With transition-state theory on rev-vdW-DF2//r²SCAN+rVV10, we obtain for the reaction SiH2Br2(g) → SiH2Br* + Br* (dissociative adsorption; the two halves go to the two atoms of one dimer) at whichever two nearby dimer atoms give the lowest path (bare Si and bare Si) on unpassivated, adsorbate-free Si(001) surface, 2×1 (2.36 nm² surface cell) (remark: r2SCAN+rVV10 missed its lab check on barriers) a log10 of the number of barrier crossings per second per free site from the gas at 1 Torr, 400 °C of 3.6, a log10 of the number of barrier crossings per second per free site from the gas at 1 Torr, 600 °C of 3.0, a log10 of the number of barrier crossings per second per free site from the gas at 1 Torr, 800 °C of 2.6, a log10 of the number of barrier crossings per second per free site from the gas at 1 Torr, 1000 °C of 2.4, a log10 of the rate constant in s⁻¹ from the adsorbed state at 400 °C of 11.7 and a log10 of the rate constant in s⁻¹ from the adsorbed state at 600 °C of 11.7.

Calculations on the etch step (*NH)2(*O)SiF + HCl(g) → (*NH)2SiClF + *OH (HCl breaking the Si-O back bond; NH in place of two of the site's O neighbours) on single-silanol-terminated (101) surface of α-cristobalite SiO₂ with a hydroxyl density of 4.9 nm⁻² (1.63 nm² surface cell) with transition-state theory on HSE06-D3(BJ)//r²SCAN+rVV10 (remark: r2SCAN+rVV10 missed its lab check on barriers) yield a decadic logarithm of the barrier-crossing frequency per vacant site in s⁻¹ from the gas at 1 Torr and 25 °C of -24.7, a decadic logarithm of the barrier-crossing frequency per vacant site in s⁻¹ from the gas at 1 Torr and 250 °C of -13.2, a decadic logarithm of the barrier-crossing frequency per vacant site in s⁻¹ from the gas at 1 Torr and 600 °C of -7.0, a log10 of the rate constant in s⁻¹ for reaction from the adsorbed state at 25 °C of -22.6, a log10 of the rate constant in s⁻¹ for reaction from the adsorbed state at 250 °C of -7.8 and a log10 of the rate constant in s⁻¹ for reaction from the adsorbed state at 600 °C of 0.0.

With transition-state theory on HSE06-D3(BJ)//r²SCAN+rVV10 with a CCSD(T) cluster correction, we obtain for the etch step (*N)2(*NH)Si(CH3) + HF(g) → (*N)2SiF(CH3)···*NH2 (HF adding across the Si-N back bond (to *NH)) on (0001)-oriented β-Si₃N₄ covered by NH₂ and NH species at respective areal densities of 6.0 and 6.0 per nm² (1.50 nm² surface cell) (remark: r2SCAN+rVV10 missed its lab check on barriers; a higher saddle may lie on the way) a decadic logarithm of the barrier-crossing frequency per vacant site in s⁻¹ from the gas at 1 Torr and 250 °C of -7.0, a decadic logarithm of the barrier-crossing frequency per vacant site in s⁻¹ from the gas at 1 Torr and 600 °C of -3.2, a log10 of the rate constant in s⁻¹ for reaction from the adsorbed state at 25 °C of -15.6, a log10 of the rate constant in s⁻¹ for reaction from the adsorbed state at 250 °C of -3.6 and a log10 of the rate constant in s⁻¹ for reaction from the adsorbed state at 600 °C of 2.8.

Calculations on the etch step (*Si)SiF3 + HF(g) → *SiH + SiF4(g) (HF breaking the last Si-Si back bond; once the site has reacted with 2 HF) on (2×1)-reconstructed Si₀.₅Ge₀.₅(100) surface with each dimer atom terminated by one hydrogen atom (1.22 nm² cell, at the silicon atom that initially has bonds of 1.58, 1.59 and 1.59 Å to fluorine and 2.33 Å to silicon and loses the 2.33 Å bond) with transition-state theory on HSE06-D3(BJ)//r²SCAN+rVV10 (remark: r2SCAN+rVV10 missed its lab check on barriers; one random arrangement of the alloy) yield a decadic logarithm of the barrier-crossing frequency per vacant site in s⁻¹ from the gas at 1 Torr and 25 °C of -19.0, a decadic logarithm of the barrier-crossing frequency per vacant site in s⁻¹ from the gas at 1 Torr and 250 °C of -9.6, a decadic logarithm of the barrier-crossing frequency per vacant site in s⁻¹ from the gas at 1 Torr and 600 °C of -4.5, a log10 of the rate constant in s⁻¹ for reaction from the adsorbed state at 25 °C of -12.6 and a log10 of the rate constant in s⁻¹ for reaction from the adsorbed state at 250 °C of -2.0.

With transition-state theory on r²SCAN+rVV10, we obtain for the etch step *In + *OH + HCl(g) → *In-Cl + H2O(g) (HCl turning OH into H2O, with its Cl going to In; once the site has reacted with 1 HCl) on uncovered amorphous InGaZnO₄ surface (1.16 nm² surface cell) (remark: not checked against measurements; one patch of a glass that a learned potential made; the products lie above the transition state; the reference surface relaxed to a lower form) a common logarithm of the reaction frequency per free site in s⁻¹ at 600 °C, gas supplied at 1 Torr of 4.3, a log10 of the rate constant (s⁻¹) from the adsorbed state at 25 °C of 6.6, a log10 of the rate constant (s⁻¹) from the adsorbed state at 250 °C of 9.0 and a log10 of the rate constant (s⁻¹) from the adsorbed state at 600 °C of 10.3.

With transition-state theory on RPBE//r²SCAN+rVV10, we obtain for the etch step (*Ge)2GeCl2 + Cl2(g) → (*Ge)GeCl3 + *GeCl (Cl2 breaking the Ge-Ge back bond; once the site has reacted with 1 Cl2) on Ge(100)-(2×1), with one Cl on each dimer atom (1.28 nm² cell) (remark: r2SCAN+rVV10 missed its lab check on barriers; a lower path may exist; includes the strain of a crowded layer) a common logarithm of the reaction frequency per free site in s⁻¹ at 25 °C, gas supplied at 1 Torr of -15.3, a common logarithm of the reaction frequency per free site in s⁻¹ at 250 °C, gas supplied at 1 Torr of -7.8 and a common logarithm of the reaction frequency per free site in s⁻¹ at 600 °C, gas supplied at 1 Torr of -3.6.

Calculations on the ligand transfer F* + GaCl3 → Cl* + GaFCl2, which hands Cl to a top Hf atom (originally bonded to 5 F and 3 O) on HfO₂(-111) (monoclinic, fluorinated surface, 18.3 F/nm²) (1.31 nm² surface cell) with transition-state theory on RPBE//r²SCAN+rVV10 (remark: r2SCAN+rVV10 missed its lab check on barriers; a higher saddle may lie on the way; other bonds change too; the products lie above the transition state; the starting site has a lower form; the surface is metastable, as it has a lower form) yield a common logarithm of the reaction frequency per free site in s⁻¹ at 150 °C, gas supplied at 1 Torr of -15.2, a common logarithm of the reaction frequency per free site in s⁻¹ at 250 °C, gas supplied at 1 Torr of -12.2 and a common logarithm of the reaction frequency per free site in s⁻¹ at 350 °C, gas supplied at 1 Torr of -10.1.

With transition-state theory on r²SCAN+rVV10, we obtain for the reaction O-Zr(NEtMe)3* + H2O → O-Zr(NEtMe)2(OH)* + HNEtMe (co-reactant's ligand exchange; following O-H* + Zr(NEtMe)4 → O-Zr(NEtMe)3* + HNEtMe; the grafted Zr is bonded to two O of the surface) on hydroxylated (-111) surface of monoclinic ZrO₂, bearing 4.5 bridging OH groups per square nanometre (1.33 nm² surface cell) (remark: this method missed its lab check on barriers; the barrier may be largely the molecule's release from another site) a log10 of the number of barrier crossings per second per free site from the gas at 1 Torr, 300 °C of 3.5, a log10 of the number of barrier crossings per second per free site from the gas at 1 Torr, 400 °C of 3.3, a log10 of the rate constant in s⁻¹ from the adsorbed state at 100 °C of 0.6, a log10 of the rate constant in s⁻¹ from the adsorbed state at 200 °C of 3.2, a log10 of the rate constant in s⁻¹ from the adsorbed state at 300 °C of 4.8 and a log10 of the rate constant in s⁻¹ from the adsorbed state at 400 °C of 6.0.

With transition-state theory on HSE06-D3(BJ)//r²SCAN+rVV10, we obtain for the reaction AsH3(g) → AsH2* + H* (dissociative adsorption) at the two atoms of one dimer (bare As and bare As) on bare (001) face of GaAs with the β-type centered (4×4) reconstruction (mid-block dimer, 1.28 nm² periodic cell) (remark: r2SCAN+rVV10 missed its lab check on barriers) a log10 of the number of barrier crossings per second per free site from the gas at 1 Torr, 400 °C of -7.0, a log10 of the number of barrier crossings per second per free site from the gas at 1 Torr, 550 °C of -5.1, a log10 of the number of barrier crossings per second per free site from the gas at 1 Torr, 700 °C of -3.7, a log10 of the rate constant in s⁻¹ from the adsorbed state at 400 °C of -0.4, a log10 of the rate constant in s⁻¹ from the adsorbed state at 550 °C of 1.9 and a log10 of the rate constant in s⁻¹ from the adsorbed state at 700 °C of 3.5.

With transition-state theory on rev-vdW-DF2//r²SCAN+rVV10, we obtain for the ligand transfer F* + SiCl2(CH3)2 → Cl* + SiFCl(CH3)2, which hands Cl to a top La atom (originally bonded to 9 F) on LaF₃(0001) (1.33 nm² surface cell) (remark: r2SCAN+rVV10 missed its lab check on barriers; other bonds change too) a common logarithm of the reaction frequency per free site in s⁻¹ at 150 °C, gas supplied at 1 Torr of -1.3, a common logarithm of the reaction frequency per free site in s⁻¹ at 250 °C, gas supplied at 1 Torr of -0.9, a common logarithm of the reaction frequency per free site in s⁻¹ at 350 °C, gas supplied at 1 Torr of -0.6, a log10 of the rate constant (s⁻¹) from the adsorbed state at 150 °C of 4.7, a log10 of the rate constant (s⁻¹) from the adsorbed state at 250 °C of 6.1 and a log10 of the rate constant (s⁻¹) from the adsorbed state at 350 °C of 7.1.

With transition-state theory on HSE06-D3(BJ)//r²SCAN+rVV10, we obtain for the reaction SiH4(g) → SiH3* + H* (dissociative adsorption) at the two atoms of one dimer (bare Si and bare Si) on clean Si(001)-(2×1) with a single substitutional Sb in the top layer, at the nearest equivalent site not directly bonded to the reaction site (2.36 nm² surface cell) (remark: r2SCAN+rVV10 missed its lab check on barriers) a log10 of the number of barrier crossings per second per free site from the gas at 1 Torr, 400 °C of 4.1, a log10 of the number of barrier crossings per second per free site from the gas at 1 Torr, 600 °C of 3.9, a log10 of the number of barrier crossings per second per free site from the gas at 1 Torr, 800 °C of 3.7, a log10 of the number of barrier crossings per second per free site from the gas at 1 Torr, 1000 °C of 3.7, a log10 of the rate constant in s⁻¹ from the adsorbed state at 400 °C of 10.2 and a log10 of the rate constant in s⁻¹ from the adsorbed state at 600 °C of 10.6.

Calculations on the ligand transfer F* + SiHCl(CH3)2 → Cl* + SiHF(CH3)2, which hands Cl to a top Zr atom (originally bonded to 6 F) on β-ZrF₄ (-111) facet (1.80 nm² surface cell) with transition-state theory on HSE06-D3(BJ)//r²SCAN+rVV10 (remark: r2SCAN+rVV10 missed its lab check on barriers; the barrier may be largely the molecule's release from another site) yield a common logarithm of the reaction frequency per free site in s⁻¹ at 150 °C, gas supplied at 1 Torr of -4.8, a common logarithm of the reaction frequency per free site in s⁻¹ at 250 °C, gas supplied at 1 Torr of -3.8, a common logarithm of the reaction frequency per free site in s⁻¹ at 350 °C, gas supplied at 1 Torr of -3.1, a log10 of the rate constant (s⁻¹) from the adsorbed state at 150 °C of 0.0, a log10 of the rate constant (s⁻¹) from the adsorbed state at 250 °C of 2.3 and a log10 of the rate constant (s⁻¹) from the adsorbed state at 350 °C of 3.9.

Calculations on the reaction H2O(g) → OH* + H* (dissociative adsorption; OH goes to the Si atom and H to the C atom) at two bonded surface atoms (bare Si and bare C) on otherwise H-covered 4H-SiC(11-20) (1.07 nm² surface cell) with transition-state theory on rev-vdW-DF2//r²SCAN+rVV10 (remark: r2SCAN+rVV10 missed its lab check on barriers) yield a log10 of the number of barrier crossings per second per free site from the gas at 1 Torr, 1350 °C of 4.6 and a log10 of the number of barrier crossings per second per free site from the gas at 1 Torr, 1600 °C of 4.4.

Calculations on the reaction PH3(g) → PH2* + H* (dissociative adsorption) at the two atoms of one dimer (bare Si and bare Si) on clean Si0.75Ge0.25(001)-2×1 (2.41 nm² cell) with transition-state theory on r²SCAN+rVV10 (remark: this method missed its lab check on barriers; one random arrangement of the alloy) yield a log10 of the number of barrier crossings per second per free site from the gas at 1 Torr, 800 °C of 4.7, a log10 of the number of barrier crossings per second per free site from the gas at 1 Torr, 1000 °C of 4.4, a log10 of the rate constant in s⁻¹ from the adsorbed state at 400 °C of 6.6, a log10 of the rate constant in s⁻¹ from the adsorbed state at 600 °C of 8.0, a log10 of the rate constant in s⁻¹ from the adsorbed state at 800 °C of 8.8 and a log10 of the rate constant in s⁻¹ from the adsorbed state at 1000 °C of 9.4.

With transition-state theory on RPBE//r²SCAN+rVV10, we obtain for the reaction GeH4(g) + H* → GeH3* + H2(g) (exchange with a surface group; the molecule's H atom bonds to the surface group's H atom, and the rest of the molecule stays on the surface) at a surface Ga atom on H-covered GaN(0001) (H on three top atoms in four, 1.05 nm² cell) (remark: not checked against measurements) a log10 of the number of barrier crossings per second per free site from the gas at 1 Torr, 700 °C of -3.9, a log10 of the number of barrier crossings per second per free site from the gas at 1 Torr, 900 °C of -2.5 and a log10 of the number of barrier crossings per second per free site from the gas at 1 Torr, 1100 °C of -1.5.

Calculations on the reaction Si2H6(g) → Si2H5* + H* (dissociative adsorption) at the two atoms of one dimer (bare Si and bare Si) on clean Si(001)-2x1, one subsurface Sn just under the site (2.36 nm² surface cell) with transition-state theory on r²SCAN+rVV10 (remark: this method missed its lab check on barriers) yield a log10 of the number of barrier crossings per second per free site from the gas at 1 Torr, 400 °C of 4.2, a log10 of the number of barrier crossings per second per free site from the gas at 1 Torr, 600 °C of 3.7, a log10 of the number of barrier crossings per second per free site from the gas at 1 Torr, 800 °C of 3.4, a log10 of the number of barrier crossings per second per free site from the gas at 1 Torr, 1000 °C of 3.2, a log10 of the rate constant in s⁻¹ from the adsorbed state at 400 °C of 10.9 and a log10 of the rate constant in s⁻¹ from the adsorbed state at 600 °C of 11.2.